Calculated properties

Task: estimate the HSE06 ΔSCF on r2SCAN+rVV10 geometries result for a surface Mg atom (bonded to 5 O, and to C of the adsorbate; level with the adsorbate-free surface's top heavy atom) beside intact adsorbed hexafluoroacetylacetone (enol) on bare, unpassivated (100) MgO (surface coverage 0.71 nm⁻²) (remark: its lab check passed, but had no case like this; its calibration, in a metal, may not carry over; at best metastable, as a reacted form is lower; a bond of the surface opens).
Answer: binding energy E_b of the magnesium 2p3/2 level with respect to the vacuum level of the surface without adsorbates (calibrated to one measured line) 53.71 eV